Calculated properties

At the DFT (r2SCAN) level, NaFeS3 (space group R-3) shows a formation energy per atom of -0.45 eV per atom. At the DFT (r2SCAN) level, the V-Ru-Pt-Au compound V2Ru2PtAu3 (space group Fmmm) (remark: doubtful) shows a mean density of states in a window of roughly ±0.4 eV centred on E_F of 0.688 states/eV per atom, a spin polarization P close to the Fermi level of 71.32 %, a maximum phonon frequency at Γ (simulation cell) of 225.4 cm⁻¹ and a maximum local spin moment of 1.891 Bohr magnetons.